Simulation summary

theta-aluminum oxide, oxygen–aluminum divacancy, charge 0, spin 1/2, on the Al site with 4 O at a mean 1.77 Å and the O site with 3 Al at a mean 1.83 Å, about Cs symmetry, nucleus: Al with 4 O at 1.75 to 1.80 Å, 4.32 Å from the atom with the most spin, mean of 2 alike; r2SCAN on HSE06 geometries (remark: the isotropic part lacks core polarization); isotropic component of the aluminum-27 hyperfine interaction 0.63 MHz; axial part b of the aluminum-27 hyperfine interaction (A∥ = A_iso + 2b) 0.33 MHz
wurtzite aluminum nitride [#186], nitrogen–aluminum divacancy, charge -1, spin 1/2, about Cs symmetry, nucleus: Al with 4 N at 1.87 to 1.93 Å, 5.05 Å from the atom with the most spin, mean of 2 alike; r2SCAN on HSE06 geometries (remark: the isotropic part lacks core polarization); isotropic component of the aluminum-27 hyperfine interaction 7.14 MHz; axial part b of the aluminum-27 hyperfine interaction (A∥ = A_iso + 2b) 0.84 MHz